First-principles data

With PET-OMAD-S (machine-learned potential), we obtain for SnPbCSi (space group Pmm2) (1 + 1 superlattice) a compression modulus of 70 GPa. With PBEsol, we obtain for NaAgCl2 (space group Pmmn) (2 + 2 superlattice) a compression modulus of 37 GPa. Calculations on Al<sub>3</sub>Ga<sub>3</sub>Sb<sub>2</sub>As<sub>4</sub> (space group Pc, No. 7) ((2+2) SL) with PET-OMAD-S (machine-learned potential) yield a compression modulus of 58 GPa. Calculations on ordered NbAs<sub>0.5</sub>P<sub>0.5</sub> (space group Pmm2, No. 25) ((1+1) SL) with MACE-MPA-0 (machine-learned potential) yield a compression modulus of 192 GPa.